DFT results

Task: estimate the r2SCAN with HSE06 band edges result for a Ba substitutional on C in 4H-SiC (P6$_{3}$mc, no. 186) (Wyckoff site 2b, x = 1/3, y = 2/3, z = 0.44) (remark: further charges may be stable).
Answer: ε(4+/3+) − E$_{v}$ 0.60 eV, E$_{c}$ − ε(4+/3+) 2.54 eV, ε(3+/2+) − E$_{v}$ 1.06 eV, E$_{c}$ − ε(3+/2+) 2.08 eV, ε(2+/+) − E$_{v}$ 1.95 eV and E$_{c}$ − ε(2+/+) 1.20 eV

Task: estimate the r2SCAN with HSE06 band edges result for a Be substitutional on B in NaBS$_{2}$O$_{8}$ (P2/c, no. 13) (remark: further charges may be stable).
Answer: ε(0/-) − E$_{v}$ 2.46 eV and E$_{c}$ − ε(0/-) 5.79 eV

Task: estimate the r2SCAN with HSE06 band edges result for interstitial Sr in tetragonal TiSrO$_{3}$ (I4/mcm, no. 140) (remark: By its imaginary polar vibration the perfect crystal would distort at 0 K, and these numbers are for the undistorted form).
Answer: ε(2+/+) − E$_{v}$ 3.38 eV, E$_{c}$ − ε(2+/+) 0.00 eV, ε(+/0) − E$_{v}$ 3.38 eV and E$_{c}$ − ε(+/0) 0.00 eV

Task: estimate the r2SCAN+rVV10 with HSE06 band edges result for Ba on Ag's site in BaAgScSe3 (P21/m).
Answer: ε(+/0) − E$_{v}$ 1.39 eV and E$_{c}$ − ε(+/0) 0.03 eV

Q: What does HSE give for an Al substitutional on Si in TiSi$_{2}$O$_{6}$ (C2/c, no. 15) (remark: further charges may be stable)?
A: The ε(0/-) − E$_{v}$ is 0.82 eV and the E$_{c}$ − ε(0/-) is 4.40 eV.

Task: estimate the r2SCAN with HSE06 band edges result for Mo on the Mg site in beta-MoMgO$_{4}$ (C2/m, no. 12) (Wyckoff position 4i (0.2, 0, 0.36)) (remark: further charges may be stable).
Answer: ε(+/0) − E$_{v}$ 4.20 eV, E$_{c}$ − ε(+/0) 1.00 eV, ε(0/-) − E$_{v}$ 4.77 eV and E$_{c}$ − ε(0/-) 0.43 eV

Q: What does r²SCAN give for a Hf–La defect pair (Hf$_\text{Al}$–La$_\text{Al}$) in alpha-Al$_{2}$O$_{3}$ (R-3c, no. 167)?
A: The ε(2+/+) − E$_{v}$ is -0.09 eV, the ε(+/0) − E$_{v}$ is 5.76 eV and the ε(0/-) − E$_{v}$ is 6.55 eV.

Task: estimate the HSE result for Cr on Ga's site in SrGa2Si2O8 (C2/c) (site 8f at 0.13 0.07 0.88).
Answer: ε(2+/+) − E$_{v}$ 0.56 eV, E$_{c}$ − ε(2+/+) 5.30 eV, ε(+/0) − E$_{v}$ 2.88 eV, E$_{c}$ − ε(+/0) 2.98 eV, ε(0/-) − E$_{v}$ 4.56 eV and E$_{c}$ − ε(0/-) 1.30 eV